First-principles data

* pentaniobium trisilicide [I4/mcm]: r²SCAN+rVV10 bulk elastic modulus 209 GPa